Ag5BS4 (No. 59) by DFT (r2SCAN) -> formation energy -0.2 eV/atom
InGeSe3 (P-31m) by r²SCAN+rVV10 -> mean Bader charge (In) 1.19 e, mean Bader charge (Ge) 0.76 e, mean Bader charge (Se) -0.65 e
AgZn2Al (No. 25) by DFT (r2SCAN) -> permittivity at 633 nm (ε1) -27, permittivity at 633 nm (ε2) 34
C13H9BrN2 (No. 2) by r²SCAN+rVV10 -> bulk over shear modulus 2.15, longitudinal sound speed 3.54 km/s, transverse sound speed 1.90 km/s, mean sound speed 2.12 km/s, Debye temperature 285 K, minimum lattice thermal conductivity 0.83 W/(m K)
Ti2RuPt5 (No. 55) by DFT (r2SCAN) -> unscreened plasma energy of free electrons 3.70 eV, least unscreened plasma energy over polarisations 3.61 eV, sunlight absorbed by an opaque piece 38 %, daylight through a 10 nm film 9 %, width of hyperbolic range 0.00 eV, mean interband ε2 from 800 to 2500 nm 35
RbThTe2Br (No. 11) by r²SCAN+rVV10 -> field gradient Vzz (Rb) -1.57 ×10²¹ V/m², field gradient's asymmetry (Rb) 0.29, quadrupole coupling size (Rb) 5.06 MHz, highest NQR line (Rb) 2.56 MHz, field gradient Vzz (Th) 5.73 ×10²¹ V/m², field gradient's asymmetry (Th) 0.07
O1-nickel dioxide (No. 164) by r²SCAN+U+rVV10 -> bulk modulus 84 GPa
NbFe4Sn (No. 216) by DFT (r2SCAN) -> states at Fermi level with spin-orbit coupling 0.23 per eV per atom
SnGe6Te8 (No. 148) by hybrid DFT (HSE06) -> calculated band gap 0.2 eV
Ni2O(SO4) (No. 12) by r²SCAN+U -> elastic constant (C11) 121 GPa, elastic constant (C12) 54.1 GPa, elastic constant (C13) 51.9 GPa, elastic constant (C22) 238 GPa, elastic constant (C23) 59.5 GPa, elastic constant (C33) 145 GPa
HfVGe (No. 139) by DFT (r2SCAN) -> resistivity times mean free path along worst axis 81.7 ×10⁻¹⁶ Ω m²
Ti2TaZn3 (P4/mmm) by DFT (r2SCAN) -> shear modulus 74.9 GPa, Young's modulus 189 GPa, Poisson ratio 0.26, density 8.45 g/cm³, hydrostatic bulk modulus 133 GPa, universal anisotropy index 1.2
lukechangite Na3Ce2(CO3)4F by r²SCAN+U -> magnetisation 0.092 T
CaCoCl4 (No. 63) by hybrid DFT (HSE06) -> calculated least direct gap 4.44 eV
NiRh4Zn2Ge (No. 123) by DFT (r2SCAN) -> interband ε2 (0.5 eV) 34, interband ε2 (0.75 eV) 36, interband ε2 (1 eV) 40, interband ε2 (1.25 eV) 32, interband ε2 (1.5 eV) 28, interband ε2 (2 eV) 26
RuPS (No. 4) by DFT (r2SCAN) -> hole mass (at 9° from a) 0.50 m_e, hole mass (along b) 1.2 m_e, hole mass (at 9° from the normal to the ab plane) 3.8 m_e